compound & symmetry & system & functional & result \\
\hline
NiV$_2$O$_4$ & Imma & - & r2SCAN & ΔE$_f$ -2.20 eV atom⁻¹ \\
Ca3Al2Ge2 & Immm & (001) surface & r2SCAN & work function Φ 2.12 eV \\